formula  space group  method  remark  result
spinel MgSc2Se4  Fd-3m  r2SCAN+rVV10  -  κ_lat along the a axis at 300 K from the phonon Boltzmann equation in r2SCAN 7.11 W/m-K; BTE-calculated b-direction phonon thermal conductivity κ_ph at 300 K in r2SCAN 7.11 W/m-K; r2SCAN BTE lattice thermal conductivity along c at 300 K 7.11 W/m-K; phonon mean free path at which the normalized cumulative κ_L reaches 0.5 (BTE with r2SCAN, T = 300 K) 121.4 nm; isotopically pure average lattice thermal conductivity at 300 K (r2SCAN, BTE) 7.24 W/m-K; r2SCAN BTE 4ph share of heat-carrying phonon scattering at T = 300 K 8.0 %
BaFeTeO6  #5  r2SCAN meta-GGA  without scattering by spins  κ_lat along the a axis at 300 K from the phonon Boltzmann equation in r2SCAN 6.33 W/m-K; BTE-calculated b-direction phonon thermal conductivity κ_ph at 300 K in r2SCAN 5.79 W/m-K; r2SCAN BTE lattice thermal conductivity along c at 300 K 3.96 W/m-K; isotopically pure average lattice thermal conductivity at 300 K (r2SCAN, BTE) 5.39 W/m-K; lattice thermal conductivity along the most conductive direction at 300 K (BTE, r2SCAN) 6.33 W/m-K
ScAlCO  P63mc  r2SCAN meta-GGA  -  κ_lat along the a axis at 300 K from the phonon Boltzmann equation in r2SCAN 27.72 W/m-K; BTE-calculated b-direction phonon thermal conductivity κ_ph at 300 K in r2SCAN 27.72 W/m-K; r2SCAN BTE lattice thermal conductivity along c at 300 K 23.79 W/m-K; phonon mean free path at which the normalized cumulative κ_L reaches 0.5 (BTE with r2SCAN, T = 300 K) 55.0 nm; isotopically pure average lattice thermal conductivity at 300 K (r2SCAN, BTE) 26.43 W/m-K; r2SCAN BTE 4ph share of heat-carrying phonon scattering at T = 300 K 3.4 %
Li2B2S5  #63  r2SCAN meta-GGA  -  κ_lat along the a axis at 300 K from the phonon Boltzmann equation in r2SCAN 2.57 W/m-K; BTE-calculated b-direction phonon thermal conductivity κ_ph at 300 K in r2SCAN 1.75 W/m-K; r2SCAN BTE lattice thermal conductivity along c at 300 K 2.52 W/m-K; phonon mean free path at which the normalized cumulative κ_L reaches 0.5 (BTE with r2SCAN, T = 300 K) 19.8 nm; isotopically pure average lattice thermal conductivity at 300 K (r2SCAN, BTE) 2.31 W/m-K; r2SCAN BTE 4ph share of heat-carrying phonon scattering at T = 300 K 13.0 %
willemite-type zinc germanate  -  r2SCAN meta-GGA  -  κ_lat along the a axis at 300 K from the phonon Boltzmann equation in r2SCAN 3.75 W/m-K; BTE-calculated b-direction phonon thermal conductivity κ_ph at 300 K in r2SCAN 3.75 W/m-K; r2SCAN BTE lattice thermal conductivity along c at 300 K 7.03 W/m-K; phonon mean free path at which the normalized cumulative κ_L reaches 0.5 (BTE with r2SCAN, T = 300 K) 50.8 nm; isotopically pure average lattice thermal conductivity at 300 K (r2SCAN, BTE) 4.89 W/m-K; r2SCAN BTE 4ph share of heat-carrying phonon scattering at T = 300 K 11.3 %
NaV3O8  P21/m  r2SCAN+rVV10  -  κ_lat along the a axis at 300 K from the phonon Boltzmann equation in r2SCAN 1.46 W/m-K; BTE-calculated b-direction phonon thermal conductivity κ_ph at 300 K in r2SCAN 6.24 W/m-K; r2SCAN BTE lattice thermal conductivity along c at 300 K 1.86 W/m-K; phonon mean free path at which the normalized cumulative κ_L reaches 0.5 (BTE with r2SCAN, T = 300 K) 6.9 nm; isotopically pure average lattice thermal conductivity at 300 K (r2SCAN, BTE) 3.23 W/m-K; r2SCAN BTE 4ph share of heat-carrying phonon scattering at T = 300 K 9.2 %
defect chalcopyrite zinc aluminum telluride  -  r2SCAN meta-GGA  -  κ_lat along the a axis at 300 K from the phonon Boltzmann equation in r2SCAN 6.01 W/m-K; BTE-calculated b-direction phonon thermal conductivity κ_ph at 300 K in r2SCAN 6.01 W/m-K; r2SCAN BTE lattice thermal conductivity along c at 300 K 6.60 W/m-K; phonon mean free path at which the normalized cumulative κ_L reaches 0.5 (BTE with r2SCAN, T = 300 K) 100.2 nm; isotopically pure average lattice thermal conductivity at 300 K (r2SCAN, BTE) 6.41 W/m-K; r2SCAN BTE 4ph share of heat-carrying phonon scattering at T = 300 K 7.9 %
Mg2ZnSe2S  Cmc21  r2SCAN meta-GGA  -  κ_lat along the a axis at 300 K from the phonon Boltzmann equation in r2SCAN 9.83 W/m-K; BTE-calculated b-direction phonon thermal conductivity κ_ph at 300 K in r2SCAN 10.78 W/m-K; r2SCAN BTE lattice thermal conductivity along c at 300 K 11.18 W/m-K; phonon mean free path at which the normalized cumulative κ_L reaches 0.5 (BTE with r2SCAN, T = 300 K) 144.4 nm; isotopically pure average lattice thermal conductivity at 300 K (r2SCAN, BTE) 11.01 W/m-K; r2SCAN BTE 4ph share of heat-carrying phonon scattering at T = 300 K 10.9 %